At the ωB97X-D3(BJ) level, gaseous AlH(CH3)(OOH) shows a molecular dipole moment of 1.35 D.
At the ωB97X-D3(BJ) level, gaseous B(CH3)2(NHNH2) shows a molecular dipole moment of 0.62 D.
At the ωB97X-D3(BJ) level, gaseous ZrH2Cl2 shows a molecular dipole moment of 0.38 D.
At the ωB97X-D3(BJ) level, gaseous Ga(C2H5)2(PH2) shows a molecular dipole moment of 1.69 D.
At the ωB97X-D3(BJ) level, gaseous Ti(CH3)2F2 shows a molecular dipole moment of 1.77 D.
At the ωB97X-D3(BJ) level, gaseous Ru(acac)(OOH)(CO)2 (acac: acetylacetonate) shows a molecular dipole moment of 4.86 D.
At the rev-vdW-DF2 level, gaseous C9H19BN2 (SMILES [BH3-]c1n(C(C)C)cc[n+]1C(C)C) (from the crystal with space group P21/c, 4 formula units per primitive cell) shows a molecular dipole moment of 5.77 D, a lowest vibrational frequency in the harmonic approximation of 10 cm⁻¹ and a mean distance between bonded boron and carbon atoms of 1.590 Å.
At the ωB97X-D3(BJ) level, gaseous Sn(NH2)2 shows a molecular dipole moment of 0.54 D.
At the rev-vdW-DF2 level, gaseous CaMg(hmds)4 (from the crystal with space group P-1, 2 formula units per primitive cell, an ordered model of a disordered crystal) shows a molecular dipole moment of 2.69 D, a mean distance between bonded magnesium and nitrogen atoms of 2.081 Å, a mean distance between bonded calcium and nitrogen atoms of 2.416 Å and a mean bridged Ca-Mg distance of 3.199 Å.
At the ωB97M-V without VV10//ωB97X-D3(BJ) level, gaseous BH(tBu)2 (name: bis(tert-butyl)borane) shows a molecular dipole moment of 0.36 D.